Computed values

compound, case, theory, remark, electric field in the film perpendicular to the interfaces (positive in the polarisation direction) [MV/cm]
a shorted capacitor of polar (Pca21) Hf0.5Zr0.5O2 (001) between W(110) electrodes, "8 cation planes thick, ordered alloy, bcc W strained to fit the film, single domain, polarization counted from cubic fluorite, with Si in place of all the outermost cations at its top interface, polarized away from the top interface", TASK on r²SCAN+rVV10 geometries, not checked against measurements; an interface reacted, 2.0
"MFM capacitor at V = 0 (film: Pca21 Hf0.5Zr0.5O2 (001), both electrodes: Mo (110))", "8 cation planes thick, ordered alloy, bcc Mo strained to fit the film, abrupt single-domain model, polarization counted from cubic fluorite, with 1/6 O removed for each outermost cation at its top interface, polarized away from the top interface", TASK on r²SCAN+rVV10 geometries, not checked against measurements, -1.5